First-principles data

Si(110), with one H on each top Si atom, etch step Cl2(g) → Cl (on a further H) + Cl (on the site's own Si and its neighbour Si), with the surface's Si-Si (the named bond) and Si-H parted, which frees HCl (the first reaction of Cl2 near the Si-Si chain bond of (*Si)(*SiH)SiCl2; once the site has reacted with 1 HCl), 1.25 nm² cell by r²SCAN+rVV10 => change in the cell's outward dipole (at the transition state, from the surface before the step) -0.32 e Å, Hirshfeld charge of the reacting Si atom (at the transition state) 0.20 e, change in the cell's outward dipole (with the products adsorbed, from the surface before the step) -0.31 e Å
α-cristobalite SiO₂(101) surface with 4.9 single silanols/nm², etch step (*O)3SiF + HBr(g) → (*O)2SiBrF + *OH (HBr breaking the Si-O back bond), 1.63 nm² cell by r²SCAN+rVV10 => change in the cell's outward dipole (with the products adsorbed, from the surface before the step) 0.00 e Å
(100) germanium with a 2×1 dimer reconstruction and every dimer atom singly H-terminated, etch step (*Ge)2(*GeH)GeH + HF(g) + H2O(g) → (*Ge)(*GeH)GeHF + *GeH + H2O(g) (HF breaking the Ge-Ge back bond, with H2O as the proton's relay), 1.28 nm² cell by r²SCAN+rVV10 => change in the cell's outward dipole (at the transition state, from the surface before the step) 0.04 e Å, Hirshfeld charge of the reacting F atom (at the transition state) -0.20 e, Hirshfeld charge of the reacting O atom (at the transition state) -0.12 e, change in the cell's outward dipole (after the step, with any gaseous product gone, from the surface before the step) -0.18 e Å
(10-10) face of beta-Si₃N₄ carrying 4.5 NH₂ and 4.5 NH groups per square nanometer, etch step (*N)3Si(NH2) + H2O(g) → (*N)3Si(OH) + NH3(g) (H2O replacing NH2), 1.32 nm² cell by r²SCAN+rVV10 => change in the cell's outward dipole (after the step, with any gaseous product gone, from the surface before the step) -0.04 e Å